Calculated properties

monoclinic NiCoFe4 [#10]; SevenNet-l3i5 (machine-learned potential) (remark: doubtful: the cell and its end members may not have kept one structure); energy relative to the composition-weighted average of Fe2Co and Fe2Ni in their I4/mmm forms 10.60 meV per atom